The reaction Ta-O-H* + InMe3 → Ta-O-InMe2* + CH4 (next cycle's ligand exchange; following O-H* + TaCl5 → O-TaCl4* + HCl and then O-TaCl4* + H2O → O-TaCl3(OH)* + HCl and then O-TaCl3(OH)* + H2O → O-TaCl2(OH)2* + HCl and then O-TaCl2(OH)2* + H2O → O-TaCl(OH)3* + HCl and then O-TaCl(OH)3* + H2O → O-Ta(OH)4* + HCl; the grafted Ta is bonded to one O and one OH of the surface) on α-cristobalite SiO2(101) with 4.9 single silanols per nm² (1.63 nm² cell) was studied in HSE06-D3(BJ)//r2SCAN+rVV10 with a ωB97M-V cluster correction (remark: not checked against measurements), where its reactant adsorption energy (negative if bound) equals -1.05 eV, its reaction energy after byproduct desorption, relative to the separated reactants equals -2.11 eV, its pre-desorption reaction energy E_rxn (vs. separated reactants) equals -2.23 eV and its gaseous product desorption energy equals 0.12 eV.
Within RPBE//r2SCAN+rVV10, the etch step (*Ge)3GeCl + H2O(g) → (*Ge)2GeCl(OH) + *GeH (H2O breaking the Ge-Ge back bond) on Ge(111) with a full layer of H, one on each top Ge atom (lateral cell area of 1.25 nm²) (remark: not checked against measurements) is found to have an adsorption energy before reaction (negative if bound) of -0.02 eV and an energy change from the separated reactants to the product of 1.31 eV.